FeGeSi (Cmmm, orthorhombic), biaxial ε_∥ = -2%, (001) plane / PET-OMat-S (machine-learned potential) / volume 13.1 Å³/atom
FeCr2S2Se2 (C2/m), -0.8% biaxial strain in the (001) plane / PBE / volume 17.2 Å³/atom
Ge2Ga2Te5 (P-3m1), -1.2% biaxial strain in the (0001) plane / rVV10 / volume 28.2 Å³/atom
HfZrTi2O8 (Cmm2, orthorhombic), [100] axis strained uniaxially by +0.5% / r2SCAN / volume 11.6 Å³/atom
CeOS (F-43m, cubic) / PBEsol / volume 18.1 Å³/atom
Mn2PCl (Cm), +1.2% biaxial strain in the (001) plane / PBEsol / volume 14.7 Å³/atom
W2Mo2GeSi7 (P4mm, tetragonal), biaxial ε_∥ = +2.4%, (001) plane / PET-OMat-S (machine-learned potential) / volume 14.4 Å³/atom
Fe3CoNi (Fmm2), -1.2% biaxial strain in the (100) plane / PBEsol / volume 10.9 Å³/atom
Ge4S7Se (P3m1, trigonal) / PBE+D3(BJ) / volume 19.7 Å³/atom
Cd2SSe (P63mc) / PBEsol / volume 26.5 Å³/atom
Sc2GaN3 (Immm) / LDA / volume 10.4 Å³/atom
Li2CoGeO4 (P2/m), +1% uniaxial strain along [010] / PBEsol / volume 8.9 Å³/atom